Calculated properties

formula  symmetry  case  functional  remark  result
PbSi3C3Sn  P3m1  +1.5% uniaxial strain along [11-20]  LDA  doubtful: the cells may differ in a second way, such as a distortion that only some of them made, so their differences needn't come from the stated change  density of states within about 0.4 eV of the Fermi level 0.208 states/eV per atom
Ta4Nb3C7  R-3m  -2% biaxial strain in the (0001) plane  PBE  -  density of states within about 0.4 eV of the Fermi level 0.331 states/eV per atom; energy relative to the unstrained cell 17.93 meV/atom; mean in-plane stress, positive in tension -13.15 GPa
ordered Si0.5Ge0.25Sn0.25  Cm  -3.6% uniaxial strain along [100], other dimensions held  LDA  -  density of states within about 0.4 eV of the Fermi level 0.134 states/eV per atom; energy relative to the unstrained cell 14.28 meV/atom; uniaxial stress, positive in tension -5.436 GPa
AlB2Sb3  P-6m2  -  PBE  -  density of states within about 0.4 eV of the Fermi level 0.329 states/eV per atom
BiVS4  P-6m2  spins ferromagnetic  LDA  -  density of states within about 0.4 eV of the Fermi level 0.761 states/eV per atom; spin polarisation near the Fermi level -4.11 %; largest spin moment on one atom 0.213 μB
TiVSi  R3m  -  r2SCAN  -  density of states within about 0.4 eV of the Fermi level 0.838 states/eV per atom
ordered PdSe0.75S1.25  R3  +3% biaxial strain in the (10-10) plane  PBEsol  doubtful: the average over energy may be far from the value at the Fermi level itself, and can even change the other way  density of states within about 0.4 eV of the Fermi level 0.567 states/eV per atom
Ti8Mo4CN3  P-3m1  -  PBEsol  -  density of states within about 0.4 eV of the Fermi level 0.874 states/eV per atom
TaCoAl10  R-3  -  PBEsol  -  density of states within about 0.4 eV of the Fermi level 0.353 states/eV per atom
Nb5Ge3  I4/mcm  -  PBE  -  density of states within about 0.4 eV of the Fermi level 0.575 states/eV per atom
VNbO4  Pc  +1.6% biaxial strain in the (001) plane, other dimensions held  r2SCAN  -  density of states within about 0.4 eV of the Fermi level 0.227 states/eV per atom; spin polarisation near the Fermi level 93.36 %; largest spin moment on one atom 1.753 μB
Fe2PdNiB2  Cm  -  PBEsol  -  density of states within about 0.4 eV of the Fermi level 0.741 states/eV per atom; spin polarisation near the Fermi level -35.05 %; largest spin moment on one atom 2.285 μB
Cu2NiSe3  P-6m2  at 1.5 GPa  rVV10  -  density of states within about 0.4 eV of the Fermi level 0.655 states/eV per atom; spin polarisation near the Fermi level -12.82 %; largest spin moment on one atom 0.359 μB
W3ReO12  P4/mmm  -  WC  doubtful  density of states within about 0.4 eV of the Fermi level 0.116 states/eV per atom
Li9Ge4  P6_3/mmc  +2.4% uniaxial strain along [0001]  revTPSS  -  density of states within about 0.4 eV of the Fermi level 0.212 states/eV per atom
CuZn2O3  R3  at 5 GPa  PBEsol  doubtful  density of states within about 0.4 eV of the Fermi level 0.463 states/eV per atom; spin polarisation near the Fermi level -39.36 %